- Co2 Fe1 Si1 (#225), -2.4% [001] uniaxial strain: r2SCAN meta-GGA minimum optical phonon frequency ω_min at the Γ point (imaginary modes negative) 266.4 1/cm
- Cu2 Hf1 Rb2 S4 (#21), +1.5% [001] uniaxial strain: PET-MAD-S 1.6 (machine-learned potential) minimum optical phonon frequency ω_min at the Γ point (imaginary modes negative) 50.99 1/cm
- Mg4CuTl (I422): HSE06 hybrid DFT minimum optical phonon frequency ω_min at the Γ point (imaginary modes negative) 65.61 1/cm
- Br3 P1 Sr3 (#221): HISS minimum optical phonon frequency ω_min at the Γ point (imaginary modes negative) 31.99 1/cm
- Ni3Si (Pm-3m): BEEF-vdW minimum optical phonon frequency ω_min at the Γ point (imaginary modes negative) 190.4 1/cm
- Ag2 Hg1 Pb1 S2 Se2 (#42): r2SCAN meta-GGA (remark: metallic, and in good metals electrons carry most of the heat; the lattice part leaves out scattering by electrons, so may be too high) minimum optical phonon frequency ω_min at the Γ point (imaginary modes negative) 18.32 1/cm, directionally averaged lattice thermal conductivity κL at 300 K 0.479 W/(m K), mean phonon thermal conductivity κph at 300 K, excluding phonon-isotope scattering 0.480 W/(m K)
- Hg1 Mg2 Te5 Zn2 (#160), under 0.5 GPa pressure: GGA-PBEsol minimum optical phonon frequency ω_min at the Γ point (imaginary modes negative) 16.04 1/cm
- NbInPb (Cmcm), on the lattice of NbInSn: r2SCAN meta-GGA minimum optical phonon frequency ω_min at the Γ point (imaginary modes negative) 54.13 1/cm
- xenotime-type gadolinium arsenate, +1.12% shear deformation between [110] and [001]: r2SCAN meta-GGA minimum optical phonon frequency ω_min at the Γ point (imaginary modes negative) 88.25 1/cm
- Ca1 S2 Se2 Zn3 (#38): PET-OMat-S (machine-learned potential) minimum optical phonon frequency ω_min at the Γ point (imaginary modes negative) -48.00 1/cm
- Au1 Hf4 N2 S1 (#187): PET-OMat-S (machine-learned potential) minimum optical phonon frequency ω_min at the Γ point (imaginary modes negative) 57.65 1/cm
- Al1 Ca1 Ga3 O7 (#1): r2SCAN meta-GGA (remark: doubtful: the cell isn't fully relaxed) minimum optical phonon frequency ω_min at the Γ point (imaginary modes negative) 87.82 1/cm
- Ag1 Al4 Au1 Ca6 (#139), in the Ca6AgAuIn4 lattice: r2SCAN meta-GGA minimum optical phonon frequency ω_min at the Γ point (imaginary modes negative) -43.16 1/cm
- Br1 Co1 O6 Sr1 (#149), in the SrCoO6I lattice: LDA+U minimum optical phonon frequency ω_min at the Γ point (imaginary modes negative) 121.0 1/cm
- Co1 Ni4 Pd3 (#123): GGA-PBEsol minimum optical phonon frequency ω_min at the Γ point (imaginary modes negative) 75.26 1/cm
- PbCl2 (P21/m), +1.5% biaxial strain in the (100) plane: SevenNet-l3i5 (machine-learned potential) minimum optical phonon frequency ω_min at the Γ point (imaginary modes negative) 31.88 1/cm